HSE06 with spin–orbit coupling run on CaSn2S3 (I4/mmm) finished: undoped conductivity over relaxation time (a, 300 K) = 0.00081 ×10¹⁸ per Ω m s, undoped conductivity over relaxation time (a, 600 K) = 0.18 ×10¹⁸ per Ω m s, undoped conductivity over relaxation time (a, 900 K) = 1.4 ×10¹⁸ per Ω m s, undoped conductivity over relaxation time (c, 300 K) = 6.1e-05 ×10¹⁸ per Ω m s, undoped conductivity over relaxation time (c, 600 K) = 0.012 ×10¹⁸ per Ω m s, undoped conductivity over relaxation time (c, 900 K) = 0.079 ×10¹⁸ per Ω m s
r2SCAN with spin–orbit coupling run on BaHgSn (P6_3/mmc) (remark: The undoped crystal's own electrons and holes change the coefficient by 10 μV/K or more up to 10²⁰ per cm³ at 300 K, up to 10²⁰ at 600 K and up to 10²⁰ at 900 K, and the second set's often at heavier doping and lower temperature too. Those values, of which some even have their sign reversed, hang on the overlap, and on giving electrons and holes the same relaxation time. r2SCAN can close a real gap. HSE06 gives these bands no gap) finished: undoped conductivity over relaxation time (300 K) = 19 ×10¹⁸ per Ω m s, undoped conductivity over relaxation time (600 K) = 21 ×10¹⁸ per Ω m s, undoped conductivity over relaxation time (900 K) = 25 ×10¹⁸ per Ω m s
HSE06 with spin–orbit coupling run on MoSi2-type OsAl2 finished: undoped conductivity over relaxation time (600 K) = 0.00050 ×10¹⁸ per Ω m s, undoped conductivity over relaxation time (900 K) = 0.029 ×10¹⁸ per Ω m s
r2SCAN with spin–orbit coupling run on Ca4AsNSe (I4mm) finished: undoped conductivity over relaxation time (600 K) = 1.6e-05 ×10¹⁸ per Ω m s, undoped conductivity over relaxation time (900 K) = 0.0019 ×10¹⁸ per Ω m s
r2SCAN with spin–orbit coupling run on MgHfPd2Bi2 (I-42d) (remark: The undoped crystal's own electrons and holes change the coefficient by 10 μV/K or more up to 10¹⁹ per cm³ at 300 K, up to 10²⁰ at 600 K and up to 10²⁰ at 900 K, and the second set's often at heavier doping and lower temperature too. Those values hang on the overlap, and on giving electrons and holes the same relaxation time. HSE06 gives these bands no gap) finished: undoped conductivity over relaxation time (a, 300 K) = 2.4 ×10¹⁸ per Ω m s, undoped conductivity over relaxation time (a, 600 K) = 4.7 ×10¹⁸ per Ω m s, undoped conductivity over relaxation time (a, 900 K) = 8.1 ×10¹⁸ per Ω m s, undoped conductivity over relaxation time (c, 300 K) = 1.2 ×10¹⁸ per Ω m s, undoped conductivity over relaxation time (c, 600 K) = 3.8 ×10¹⁸ per Ω m s, undoped conductivity over relaxation time (c, 900 K) = 7.3 ×10¹⁸ per Ω m s
r2SCAN with spin–orbit coupling run on Cd2Sn2Sb3As (C2) (remark: The undoped crystal's own electrons and holes change the coefficient by 10 μV/K or more up to 10¹⁹ per cm³ at 300 K, up to 10¹⁹ at 600 K and up to 10²⁰ at 900 K, and the second set's often at heavier doping and lower temperature too. Those values, of which some even have their sign reversed, hang on the gap, and on giving electrons and holes the same relaxation time. r2SCAN usually makes a gap too narrow. HSE06 gives these bands a gap of 0.04 eV) finished: undoped conductivity over relaxation time (best conducting, 300 K) = 0.53 ×10¹⁸ per Ω m s, undoped conductivity over relaxation time (best conducting, 600 K) = 1.5 ×10¹⁸ per Ω m s, undoped conductivity over relaxation time (best conducting, 900 K) = 3.1 ×10¹⁸ per Ω m s, undoped conductivity over relaxation time (second, 300 K) = 0.34 ×10¹⁸ per Ω m s, undoped conductivity over relaxation time (second, 600 K) = 1.1 ×10¹⁸ per Ω m s, undoped conductivity over relaxation time (second, 900 K) = 2.4 ×10¹⁸ per Ω m s
r2SCAN with spin–orbit coupling run on Y5ScN6 (C2/m) (remark: The undoped crystal's own electrons and holes change the coefficient by 10 μV/K or more up to 10¹⁸ per cm³ at 600 K and up to 10¹⁹ at 900 K, and the second set's often at heavier doping and lower temperature too. Those values, of which some even have their sign reversed, hang on the gap, and on giving electrons and holes the same relaxation time. r2SCAN usually makes a gap too narrow. HSE06 gives these bands a gap of 1.05 eV) finished: undoped conductivity over relaxation time (third, 300 K) = 0.00011 ×10¹⁸ per Ω m s, undoped conductivity over relaxation time (third, 600 K) = 0.055 ×10¹⁸ per Ω m s, undoped conductivity over relaxation time (third, 900 K) = 0.57 ×10¹⁸ per Ω m s
r2SCAN with spin–orbit coupling run on ZrS2 (R-3m) (remark: The undoped crystal's own electrons and holes change the coefficient by 10 μV/K or more up to 10¹⁸ per cm³ at 900 K, and the second set's often at heavier doping and lower temperature too. Those values hang on the gap, and on giving electrons and holes the same relaxation time. r2SCAN usually makes a gap too narrow. HSE06 gives these bands a gap of 1.62 eV) finished: undoped conductivity over relaxation time (a, 600 K) = 0.00023 ×10¹⁸ per Ω m s, undoped conductivity over relaxation time (a, 900 K) = 0.017 ×10¹⁸ per Ω m s, undoped conductivity over relaxation time (c, 600 K) = 0.00027 ×10¹⁸ per Ω m s, undoped conductivity over relaxation time (c, 900 K) = 0.016 ×10¹⁸ per Ω m s